Calculated properties

Calculations on the reaction Hf(NMe3)* + NMe3(g) → Hf(NMe3)2* at a top Hf atom (originally bonded to 4 O and 3 Cl) on chlorinated (-111)-oriented slab of monoclinic HfO<sub>2</sub> with 9.2 × 10¹⁴ chlorine atoms per cm² (surface unit cell of 1.31 nm²) with RPBE//r²SCAN+rVV10 (remark: not checked against measurements; a state may be metastable; includes the strain of a crowded layer; may include a rearrangement of the surface) yield a ligand-uptake reaction energy of 0.14 eV.
Calculations on the reaction Si2H6(g) → SiH3* + SiH3* (dissociative adsorption) at the two atoms of one dimer (bare Si and bare Si) on hydrogen-covered Si(001)-(2×1) surface, apart from the reaction site, with one gallium atom in the nearest equivalent top-layer site that has no bond to the reaction site (Ga not H-terminated, 2.36 nm² slab cell) with rev-vdW-DF2//r²SCAN+rVV10 (remark: not checked against measurements) yield an E<sub>ads</sub> before reaction (negative = bound) of -0.55 eV and an energy change on going from the separated reactants to the product of -2.51 eV.
With HSE06 on r²SCAN+rVV10 geometries, we obtain for a T-phase (P42/nmc) ZrO<sub>2</sub> (001) film with 6 layers of metal ions and vacuum on both sides (clean surfaces, biaxial strain ε = +1.5%, indices of the 3.6 × 3.6 × 5.2 Å bulk cell) (remark: not checked against measurements; it may have no barrier to the lower form; only metastable; the k-mesh can miss a band edge) an E<sub>vac</sub> − E<sub>VBM</sub> averaged over both surfaces of 8.18 eV, an electron affinity averaged over both surfaces of 3.06 eV and a calculated VBM–CBM gap (counting any surface states) of 5.12 eV.
Calculations on C14 Os<sub>2</sub>Zr (geometry optimized at the r²SCAN level) with HSE06 + Boltzmann transport with a constant mean free path (remark: the same calculation in r2SCAN missed its lab check) yield an ordinary R<sub>H</sub> (B ∥ a, B → 0, 295 K) of -0.094 ×10⁻¹⁰ m³/C, an initial slope dρ_H/dB of the ordinary Hall resistivity at 295 K for B ∥ c (negative if electron-like) of -4.87 ×10⁻¹⁰ m³/C and a direction-averaged ordinary low-field Hall coefficient R<sub>H</sub> at 295 K (negative for electrons) of -1.69 ×10⁻¹⁰ m³/C.